Relaxed structures from a DFT study of F on O's site next to Ga on Zr's site in ZrO2 (P21/c); on the O site with 3 Zr at a mean 2.09 Å

They can include metastable forms, forms that only their symmetry keeps from distorting, and reference structures, such as a clean host or a free molecule. Many lattices were held, and may come from another functional. Learned potentials proposed many of the starting structures, and made any amorphous part.

A supercell with the defect (1 F, 1 Ga, 95 O and 47 Zr atoms, charge -1, net moment 1 μB), relaxed in HSE06:
144
Lattice="-4.2917 -10.4497 -5.2508 4.2917 -10.4497 5.2508 -11.1685 5.2249 5.2802" pbc="T T T"
Zr -3.404 -10.246 -3.754
O -4.967 -9.131 -2.722
O -4.497 -6.59 -2.507
O -4.518 -11.799 -2.442
O -2.618 -14.774 -1.831
O -7.781 -9.564 -1.826
O -2.62 -9.554 -1.845
O -2.641 -4.323 -1.826
Zr -6.065 -10.67 -1.504
Zr -6.08 -5.483 -1.533
Zr -3.813 -13.289 -1.077
Zr -8.977 -8.068 -1.084
Zr -3.815 -8.073 -1.099
O -2.099 -17.386 -0.785
O -7.262 -12.164 -0.779
O -2.115 -12.157 -0.776
O -7.261 -6.962 -0.782
O -12.41 -6.931 -0.77
O -2.111 -6.944 -0.786
O -5.38 -14.409 -0.113
O -0.236 -14.387 -0.122
O -10.533 -9.181 -0.105
O -5.386 -9.186 -0.104
O -0.228 -9.176 -0.131
O -10.52 -3.958 -0.106
O -5.407 -3.972 -0.122
O -0.257 -3.964 -0.115
O -0.167 -19.548 -0.05
O -10.077 -6.499 0.146
O -4.929 -6.499 0.122
O -4.936 -11.722 0.158
O -3.05 -13.961 0.809
O -8.201 -8.741 0.81
O -3.055 -8.742 0.798
O -13.291 -3.557 0.806
O -8.204 -3.501 0.818
O -3.058 -3.517 0.778
Zr -1.311 -18.094 1.091
Zr -6.505 -12.847 1.121
Zr -1.338 -12.838 1.1
Zr -11.657 -7.619 1.119
Zr -6.489 -7.62 1.113
Zr -1.341 -7.62 1.103
Zr -11.644 -2.391 1.128
Zr -6.506 -2.376 1.128
Zr -1.29 -2.407 1.155
Zr -4.246 -15.46 1.543
Zr 0.916 -15.445 1.518
Zr -4.25 -10.234 1.545
Zr 0.913 -10.223 1.515
Zr -9.401 -5.007 1.545
Zr -4.237 -5.004 1.531
Zr 0.925 -5 1.515
Zr -4.233 0.217 1.531
Zr -9.401 -10.23 1.555
O -2.54 -16.575 1.841
O -2.538 -11.351 1.845
O -7.685 -6.121 1.838
O -2.534 -6.124 1.842
O -7.699 -0.881 1.846
O -2.528 -0.911 1.822
O -7.69 -11.349 1.862
O -12.835 -6.132 1.872
O -0.68 -14.35 2.51
O -5.803 -14.325 2.519
O -10.96 -9.102 2.53
O -5.813 -9.106 2.523
O -0.698 -9.117 2.494
O -10.956 -3.882 2.529
O -5.805 -3.88 2.507
O -0.652 -3.88 2.514
O -5.812 1.345 2.513
O -5.351 -6.572 2.741
O -5.348 -17.022 2.773
O -10.507 -11.777 2.776
O -5.36 -11.79 2.78
O -0.205 -11.817 2.758
O -10.503 -6.563 2.776
O -0.209 -6.568 2.756
O -10.517 -1.34 2.78
O -5.371 -1.338 2.763
O -8.619 -14.771 3.424
O -3.486 -14.789 3.44
O -3.486 -9.563 3.436
O -8.63 -9.549 3.443
O 1.619 -9.502 3.372
O -8.627 -4.324 3.432
O -3.475 -4.326 3.42
O -8.651 0.92 3.433
Zr -6.924 -15.894 3.744
Zr -1.767 -10.666 3.73
Zr -1.773 -5.455 3.74
Zr -12.081 -5.448 3.745
Zr -6.916 -5.446 3.734
Zr -6.946 -0.2 3.738
Zr -12.069 -10.671 3.76
Zr -6.923 -10.672 3.759
Zr -12.08 -0.219 3.761
Zr -9.825 -13.299 4.191
Zr -4.674 -13.282 4.171
Zr 0.383 -13.346 4.152
Zr -9.821 -8.052 4.182
Zr -4.684 -8.056 4.165
Zr 0.476 -8.054 4.156
Zr -9.828 -2.835 4.171
Zr -4.679 -2.836 4.167
Zr -9.886 2.461 4.166
O -8.118 -12.154 4.497
O -2.956 -12.171 4.473
F 2.134 -12.246 4.467
O -2.96 -6.951 4.459
O -8.113 -6.937 4.472
O -8.122 -1.703 4.471
O -1.087 -9.19 5.137
O -6.244 -3.952 5.134
O -6.239 -9.177 5.156
O -5.777 -6.481 5.334
O -10.932 -11.683 5.398
O -5.783 -11.716 5.403
O -0.626 -11.735 5.382
O -10.951 -6.493 5.398
O -0.642 -6.491 5.39
O -10.941 -1.271 5.405
O -5.788 -1.263 5.391
O -10.876 3.819 5.554
O -3.906 -3.51 6.044
O -9.068 -8.73 6.074
O -3.913 -8.724 6.057
O 1.24 -8.732 6.051
O -9.058 -3.506 6.05
O -9.04 1.679 6.057
Zr -7.339 -7.578 6.395
Zr -2.201 -7.615 6.367
Zr -7.345 -2.377 6.364
Zr -5.124 -10.202 6.812
Zr -5.114 -5.03 6.802
O -8.563 -11.357 7.121
O -8.544 -6.102 7.084
O -3.35 -6.09 7.077
O -8.551 -0.904 7.118
O -6.724 -9.123 7.792
O -6.653 -3.838 7.753
O -6.062 -6.639 7.898
Ga -7.843 -5.145 8.775
